{"compound": "Ga4C3", "space_group": "R-3m, no. 166", "system": "cell parameters taken from Al4C3", "method": "HSE06", "lowest zone-center optical phonon frequency (negative if imaginary) [cm^-1]": 98.42}
{"compound": "CaCdGe", "space_group": "P4/nmm, no. 129", "method": "r2SCAN", "remark": "without LO-TO splitting", "highest-frequency Γ mode without LO–TO splitting [cm^-1]": 186}
{"compound": "ordered Mg0.25Cd0.75", "space_group": "Pm-3m, no. 221", "method": "vdW-DF3-opt2", "density of electronic states g(E) within roughly 0.2 eV on either side of the Fermi level [states/eV per atom]": 0.376, "Fermi velocity averaged over the Fermi surface [10⁵ m/s]": 12.55}
{"compound": "MgSn3O4", "space_group": "Pmm2, no. 25", "method": "r2SCAN+rVV10", "mean atomic volume [Å^3/atom]": 17}
{"compound": "IrAlO4", "space_group": "I4_1md, no. 109", "method": "SevenNet-l3i5 (machine-learned potential)", "Voigt–Reuss–Hill shear modulus [GPa]": 105.0, "VRH Young's modulus [GPa]": 275.2, "elastic constant C11 [GPa]": 455.9, "elastic constant C12 [GPa]": 75.61, "elastic constant C13 [GPa]": 169.2, "elastic constant C33 [GPa]": 439.4}
{"compound": "MgAg2SnSe4", "space_group": "I-42m", "method": "PBEsol", "mean atomic volume [Å^3/atom]": 27}
{"compound": "SrMg2Si2O7", "space_group": "Imm2, no. 44", "method": "PBEsol", "mean atomic volume [Å^3/atom]": 11}
{"compound": "Ba2SnPbO6", "space_group": "C2/m", "method": "HSEsol", "remark": "doubtful", "orientationally averaged effective hole mass (harmonic average) [m₀]": 0.601}
{"compound": "PbCO2Cl", "space_group": "C2/m, no. 12", "system": "biaxially strained by -1% in the (010) plane", "method": "r2SCAN", "longest Pb–X distance (X = first-shell neighbor) [Å]": 2.712, "lattice strain perpendicular to the (010) planes [%]": 0.631}
{"compound": "ScGa2AlN4", "space_group": "P-42m, no. 111", "method": "mTASK", "theoretical direct band gap [eV]": 4.033}
{"compound": "Ca10CuAg", "space_group": "I4/mmm", "system": "+2.4% biaxial strain in the (110) plane", "method": "r2SCAN", "remark": "without LO-TO splitting", "highest-frequency Γ mode without LO–TO splitting [cm^-1]": 180}
{"compound": "LaTiAu2Ga", "space_group": "I-4m2, no. 119", "method": "vdW-DF-cx", "mean atomic volume [Å^3/atom]": 21}